Simulation summary

## perovskite SrTiO3 with 2 Er for Ti and 1 O vacancy in 8 formula units, lowest arrangement found, stress-free, space group P1, pseudocubic axes a ≤ b ≤ c, single domain at 0 K and fixed strain
DFT-LDA results
remark: the same calculation in r2SCAN+rVV10 missed its lab check; the field probably drives it into or near another form; the cell is polar, so this may be a frozen ferroelectric's response; omits the quantum motion that keeps real SrTiO3 non-polar
permittivity between fields of ±1 MV/cm (along b): 132
polarization induced by 1 MV/cm (along b, in the stiffer sense): 3.56 μC/cm²
energy density stored at 1 MV/cm (along b, in the stiffer sense): 1.70 J/cm³
polarization induced by 1 MV/cm (along b, in the softer sense): 19.67 μC/cm²
energy density stored at 1 MV/cm (along b, in the softer sense): 10.52 J/cm³

## tetragonal MgZnSe<sub>2</sub> (P-4m2), substitutional K on the Zn site, ordered alloy
HSE results
distance from the K atom to its nearest neighbour, Se (charge +1): 2.95 Å
displacement of the K atom from the lattice site (charge +1): 1.69 Å
distance from the K atom to its nearest neighbour, Se (charge 0): 2.98 Å
displacement of the K atom from the lattice site (charge 0): 0.44 Å
distance from the K atom to its nearest neighbour, Se (charge -1): 2.93 Å
displacement of the K atom from the lattice site (charge -1): 0.06 Å

## Ga1 P1, tellurium incorporated on the phosphorus sublattice (TeP), charge +1
r²SCAN results
remark: such values missed their lab check, which had only other elements; one k-point can split like atoms by about 0.3 eV
initial-state Ga 2p binding-energy shift from the perfect crystal (mean over 4 atoms 2.6 Å from the defect's centre): 0.52 eV
initial-state P 2p binding-energy shift from the perfect crystal (mean over 11 atoms 3.9 Å from the defect's centre): 0.33 eV

## encounter complex for gas-phase conversion of InH2Cl and BH3 into InH3 and BH2Cl by ligand exchange, singlet
r2SCAN-D4//ωB97X-D3(BJ) results
remark: not checked against measurements
enthalpy at 298 K relative to the separated reactants: -127.5 kJ/mol